## trigonal TiS$_{2}$ (space group P$\bar{3}$m1), 2D form, 5L
LDA results
energy of cleavage: 0.40 J/m2

## ZrTiS2Se2 (space group P-3m1), neutral Ti vacancy, 24-atom cell, from the pure elements
LDA results
remark: doubtful: it includes the strain energy of another functional's geometry
defect formation energy: 7.16 eV

## trigonal Ba$_{3}$ZrNb$_{2}$O$_{9}$ (space group P$\bar{3}$m1), bismuth-for-niobium substitution, doped with 25% bismuth
r²SCAN results
density of states within about 0.4 eV of the Fermi energy: 0.145 states/eV per atom

## orthorhombic WMo$_{3}$O$_{12}$ (space group Amm2), 2D form, 2L
LDA results
calculated E$_{gap}$: 0.00 eV

## (001)-oriented monoclinic NiCr$_{2}$Te$_{4}$ surface (space group C2/m), thickness t = 11.9 Å
r²SCAN results
work function φ: 4.77 eV

## orthorhombic InGaPSb (space group Pmc2$_{1}$)
r²SCAN results
a-axis lattice constant: 4.253 Å
b-axis length: 7.349 Å
lattice parameter c: 6.935 Å
density: 5.168 g/cm^3
average distance from each atom to its closest neighbor: 2.490 Å
average distance from Sb to its 4 nearest neighbors: 2.731 Å

## Cd3SSe2 (space group Immm), (001) surface, 17.7 Å film
HSE results
calculated E$_{gap}$: 0.23 eV

## (10$\bar{1}$0)-oriented alpha-Ta$_{2}$C surface, thickness t = 13.4 Å
r²SCAN results
density of states within about 0.2 eV of the Fermi energy: 0.554 states/eV per atom